DFT results

Crystal	Symmetry	System	Method	Heat of solution of Cu [eV]	Heat of solution of Cu at saturation [eV]	Change of volume by one atom of Cu [Å³]	Excess of the heat at saturation over that from the element [eV]
Sc2Zr3N4	P-3m1	dilute Cu dopant	r²SCAN	2.30	2.76	11.0	0.46
MgHf5N6	C2/m	dilute Cu dopant	r²SCAN	1.53	1.53	-0.2	0.00
TaMo5	C2/m	dilute Cu dopant	r²SCAN	1.37	1.37	-3.1	0.00
Fe5Ir4	I4/mmm	dilute Cu solute	r²SCAN	0.03	0.03	-0.5	0.00
Ta3W4	I4/mmm	dilute Cu dopant	r²SCAN	1.47	1.47	-2.0	0.00
Ta4NbC4	I4/m	dilute Cu dopant	r²SCAN	2.04	2.04	0.0	0.00
Ti4BN2	Cmcm	dilute Cu solute	r²SCAN	0.30	0.33	7.2	0.02
AlB2-type NbB2	P6/mmm	dilute Cu solute	r²SCAN	0.84	0.84	7.6	0.00